Crystal & Symmetry & System & lab value & Theory & Result \\
\hline
Sc4PAsBi2 & P2/m & - & - & DFT-r2SCAN & lattice constant a 6.891 Å; lattice constant b 3.976 Å; lattice constant c 7.122 Å; density 6.326 g/cm³; mean distance to the nearest neighbour 2.780 Å; β of the conventional cell 108.8 ° \\
CdZnSi$_{2}$P$_{4}$ & No. 82 & - & - & DFT-r2SCAN & lattice constant a 5.526 Å; lattice constant c 10.52 Å; density 3.702 g/cm³; mean distance to the nearest neighbour 2.306 Å \\
LiO & P-6m2 & - & LiO (hexagonal, P63/mmc): density 2.36 g/cm³ & DFT-r2SCAN & lattice constant a 3.087 Å; lattice constant c 3.933 Å; density 2.347 g/cm³; mean distance to the nearest neighbour 1.789 Å; shortest distance from Li to its first shell of neighbours 1.940 Å; longest distance from Li to its first shell of neighbours 2.148 Å \\
CdHg$_{3}$Se$_{3}$Te & No. 160 & - & - & DFT-r2SCAN & lattice constant a 8.863 Å; lattice constant c 10.88 Å; density 7.261 g/cm³; mean distance to the nearest neighbour 2.688 Å; mean distance from Se to its 4 nearest neighbours 2.689 Å \\
TaWMo$_{4}$ & No. 65 & (010)-plane biaxial strain: -3% & - & DFT-r2SCAN & lattice constant a 4.353 Å; lattice constant b 9.756 Å; lattice constant c 4.351 Å; density 13.45 g/cm³; mean distance to the nearest neighbour 2.702 Å; shortest distance from Mo to its first shell of neighbours 2.687 Å \\
BeHgZn₂S₄ & R3m & uniaxial strain ε = -0.75% along [1-100] & - & DFT-r2SCAN & lattice constant a 3.766 Å; lattice constant c 38.10 Å; density 4.964 g/cm³; mean distance to the nearest neighbour 2.263 Å; shortest distance from S to its first shell of neighbours 2.078 Å; longest distance from S to its first shell of neighbours 2.529 Å \\
La2O2ClBr & P4mm & - & - & DFT-PBEsol & lattice constant a 4.086 Å; lattice constant c 7.130 Å; density 5.932 g/cm³; mean distance to the nearest neighbour 2.648 Å \\
Al$_{6}$P$_{5}$As & No. 115 & ε_[001] = -1.6%, uniaxial & - & DFT-r2SCAN & lattice constant a 3.916 Å; lattice constant c 16.24 Å; density 2.612 g/cm³; mean distance to the nearest neighbour 2.375 Å; shortest distance from As to its first shell of neighbours 2.426 Å; longest distance from As to its first shell of neighbours 2.426 Å \\
Cd$_{2}$ZnO$_{3}$ & No. 9 & at 5 GPa & - & DFT-r2SCAN & lattice constant a 5.841 Å; lattice constant b 10.43 Å; lattice constant c 5.778 Å; density 6.670 g/cm³; mean distance to the nearest neighbour 2.018 Å; shortest distance from Zn to its first shell of neighbours 1.941 Å \\
Zn$_{2}$TeSe & No. 8 & (001)-plane biaxial strain: +1.6% & - & DFT-PBEsol & lattice constant a 15.24 Å; lattice constant b 4.203 Å; density 4.640 g/cm³; mean distance to the nearest neighbour 2.483 Å; shortest distance from Se to its first shell of neighbours 2.413 Å; strain normal to the (001) plane -1.788 % \\
InAl2N3 & P3m1 & -1.5% uniaxial strain along [0001] & - & DFT-r2SCAN & lattice constant a 3.237 Å; lattice constant c 7.904 Å; density 4.880 g/cm³; mean distance to the nearest neighbour 1.907 Å; shortest distance from Al to its first shell of neighbours 1.840 Å; longest distance from Al to its first shell of neighbours 1.956 Å \\
InVO$_{4}$-V & - & at 3 GPa & InVO4 (phase not stated) at ambient pressure: density 4.61 g/cm³ (crystalline phase) & DFT-r2SCAN & lattice constant a 4.720 Å; lattice constant b 5.583 Å; lattice constant c 4.922 Å; density 5.888 g/cm³; mean distance to the nearest neighbour 1.827 Å; mean distance from the In site to its 8 nearest neighbours 2.356 Å \\
Cr2Se3 & R-3c & - & Cr2Se3 (M (monoclinic, I2/m), C2/m): density 5.84 g/cm³ (X-ray density) & DFT-r2SCAN & lattice constant a 6.369 Å; lattice constant c 17.12 Å; density 5.649 g/cm³; mean distance to the nearest neighbour 2.520 Å \\
In$_{2}$Ga$_{2}$AlAs$_{5}$ & No. 119 & - & - & DFT-r2SCAN & lattice constant a 4.124 Å; lattice constant c 29.34 Å; density 5.130 g/cm³; mean distance to the nearest neighbour 2.502 Å \\
Cs$_{3}$Au$_{2}$Br & No. 71 & - & - & DFT-r2SCAN & lattice constant a 5.146 Å; lattice constant b 7.287 Å; lattice constant c 15.51 Å; density 4.983 g/cm³; mean distance to the nearest neighbour 3.642 Å; shortest distance from Br to its first shell of neighbours 3.640 Å \\
2H-SnS2 & P-3m1 & - & a = 3.646, c = 5.88 Å (CdI2 type), density 4.51 g/cm³ (hexagonal) & r2SCAN+D3(BJ) & lattice constant a 3.659 Å; lattice constant c 5.955 Å; density 4.398 g/cm³; mean distance to the nearest neighbour 2.569 Å; mean distance from Sn to its 6 nearest neighbours 2.569 Å \\